DFT results

Zr5Pb3Te (space group P63/mcm, no. 193), r2SCAN-relaxed structure by r2SCAN + Boltzmann transport with a constant mean free path (remark: this method missed its lab check; the bands' parts of the mean Hall coefficient nearly cancel, so unequal scattering could change even its sign) -> ordinary weak-field Hall coefficient at 295 K (negative if electron-like) (field along a) 18.2 ×10⁻¹⁰ m³/C, ordinary weak-field Hall coefficient at 295 K (negative if electron-like) (field along c) -20.5 ×10⁻¹⁰ m³/C, ordinary weak-field Hall coefficient at 295 K (negative if electron-like) (averaged over directions) 5.26 ×10⁻¹⁰ m³/C
clean (110) surface of tungsten, bis(tert-butylimido)bis(dimethylamido)molybdenum adsorbed on a full inhibitor layer of butanethiol (bound by BuSH → C4H9* + S* + ½ H2; 2.7 per nm²), slab cell with a surface area of 1.48 nm² by transition-state theory on r2SCAN+rVV10 (remark: not checked against measurements; the inhibitors move aside, over an unknown barrier; with estimated vibrations) -> Arrhenius activation energy of molecular desorption (250 °C) 0.77 eV, log10 of the prefactor of molecular desorption in s⁻¹ (250 °C) 19.7, log10 of the rate constant of molecular desorption in s⁻¹ (150 °C) 10.5, log10 of the rate constant of molecular desorption in s⁻¹ (250 °C) 12.3
monoclinic HfO2 (space group P21/c), C on O's site, on the O site with 3 Hf neighbours at a mean 2.08 Å, net spin 0 μB at charge +6 and 1 μB at charge +5 by r2SCAN meta-GGA (remark: it has rearranged away from the named sites; one charge is never the lowest (negative U); an unsure charge correction; the host also self-traps holes; such barriers missed their lab check, and real ones can be far lower) -> classical capture barrier from the configuration-coordinate curves (hole capture at charge +5) 0.00 eV, Marcus capture barrier (hole capture at charge +5) 0.00 eV
clean TiN(100), inhibitor layer of isopropanol (bound by iPrOH → C3H7O* + ½ H2), slab cell with a surface area of 1.78 nm² by rev-vdW-DF2//r2SCAN+rVV10 (remark: r2SCAN+rVV10 missed its lab check on layers' densities and losses; its electronic state is in doubt) -> reaction energy per added molecule (from 3.4 to 3.9 per nm²) -1.37 eV, reaction energy per added molecule (from 3.9 to 4.5 per nm²) -1.22 eV, reaction energy per added molecule (from 4.5 to 5 per nm²) -0.90 eV, reaction energy per added molecule (from 5 to 5.6 per nm²) 0.35 eV
a-SiO2 slab with 4.1 surface OH per nm², reaction O-H* + Hf(NO3)4 → O-Hf(NO3)3* + HNO3 at a full inhibitor layer of bis(dimethylamino)dimethylsilane (bound by SiMe2(NMe2)2 + H* → SiC4H12N* + C2H7N; 2.1 per nm²), less one molecule per cell,, slab cell with a surface area of 1.45 nm² by r2SCAN+rVV10 (remark: one patch of a glass that a learned potential made; the reference layer relaxed to a lower form; the slab has a lower form) -> reacting H-O distance at the transition state (shorter of two) 1.15 Å, reacting H-O distance at the transition state (longer of two) 1.26 Å, reacting Hf-O distance at the transition state (shortest of 3) 2.09 Å, reacting Hf-O distance at the transition state (longest of 3) 3.41 Å
Ga vacancy with added H near the interface of amorphous SiO2 on amorphous InGaZnO4, at a depth of 2.6 Å in amorphous InGaZnO4 from interface 1 by HSE06 hybrid DFT (remark: one site in one model; a metastable level; includes a wider rearrangement of the stack; this method missed its lab check) -> transition level above valence band of amorphous InGaZnO4 (-1/-2) 1.30 eV
amorphous InGaZnO_x (In/Ga/Zn molar ratio 5/1/6), O atom (neighbours Zn at 2.01 Å (which has 4 O), In at 2.14 Å (5 O), In at 2.23 Å (5 O), In at 2.32 Å (6 O)), quenched structure 4, no defects, broadening of 1 eV, energy axis shifted so the ZnO peak matches experiment by r2SCAN with half a core hole (remark: such values missed their lab check; a learned potential made the glass) -> onset of the O K-edge absorption (where the cross-section reaches 0.25 Mb) 531.19 eV, centroid of the O K-edge absorption (over 528 to 548 eV) 538.24 eV, peak energy of the O K-edge absorption (1st of 2 peaks) 533.7 eV, peak energy of the O K-edge absorption (2nd of 2 peaks) 537.9 eV
oxygen vacancy (V_O) in amorphous gallium zinc oxide with Ga:Zn = 1:5, 150-atom supercell, sample 2 by HSE06 + transition-state theory with r2SCAN prefactors (remark: a learned potential made the glass; not checked against measurements) -> log10 of the defect's diffusivity in cm²/s (charge +2, at 100 °C) -24.4, log10 of the defect's diffusivity in cm²/s (charge +2, at 200 °C) -19.4, log10 of the defect's diffusivity in cm²/s (charge +2, at 300 °C) -16.2, log10 of the defect's diffusivity in cm²/s (charge +2, at 400 °C) -13.9
gas-phase reaction CH2C(NH2)NH2 → CH2C(NH)NH2 + H by CCSD(T)//PBE0-D3(BJ) -> reaction enthalpy at 298 K 358.7 kJ/mol
3-layer stack of GaS in AbbA BaaB AbbA stacking, stacking order: bottom → top, anions: uppercase by DFT-LDA (remark: not checked against measurements) -> lattice constant (fixed at the lone layer's) 3.532 Å, electrostatic potential step (vacuum above minus below) 0.0 mV, out-of-plane 2D polarization (positive upward) 0.000 pC/m
protonolysis channel of the gas-phase TaF5 + CH3CH(CH3)OH reaction leading to Ta(CH3CH(CH3)O)F4 + HF by ωB97M-V//ωB97X-D3(BJ) (remark: this method missed its lab check on activation energies; the saddle lies below the separated products) -> activation enthalpy at 298 K (from separated reactants, singlet path) -19.2 kJ/mol
2H-WSe2, As interstitial by HSE06 hybrid DFT -> distance from the As atom to its nearest neighbour, Se (charge +2) 2.57 Å, distance from the As atom to its nearest neighbour, Se (charge 0) 2.17 Å, distance from the As atom to its nearest neighbour, Se (charge -1) 2.17 Å
reaction cyclo[CH(SiH)CHCHCHCH]* → cyclo[CH(Si)CHCHCHCH]* + H* on Ni/Si-terminated NiSi(010) (axes b < a < c) by RPBE//rev-vdW-DF2 -> activation barrier from the adsorbed reactant 0.64 eV
reaction Ru(Me-amd)2(CO)2(g) + 6 Al(CH3)3(g) → RuAl6(s) + 2 CH3CHNCH3(g) + CH2NH(g) + HCN(g) + 2 CO(g) + 18 CH3(g), Me-amd: N,N'-dimethylacetamidinate by ωB97M-V with measured sublimation enthalpies and rev-vdW-DF2's formation energy of the solid (remark: this method missed its lab check) -> reaction enthalpy at 298 K 32.78 eV
half-monolayer (2×1) phase of O in triply coordinated sites on Mo(110), C atom (bonded to O and 2 C, and to Mo of the surface) of intact adsorbed hexafluoroacetylacetone (enol), coverage 0.89 × 10¹⁴ cm⁻² by RPBE ΔSCF on r2SCAN+rVV10 geometries (remark: its lab check passed, but had no case like this; at best metastable, as a reacted form is lower) -> core-level C 1s binding energy (from the Fermi level, calibrated to one measured line) 285.73 eV
interstitial F in amorphous In-Ga-O with an In/Ga atomic ratio of 1/5, fluoride site in the -1 state, F bound to 2 Ga (2.03, 2.09 Å), EF at the CB edge, ref. ½F2 by HSE06 hybrid DFT (remark: a learned potential made the glass; not checked against measurements; one site in one model) -> formation energy (charge -1) -3.18 eV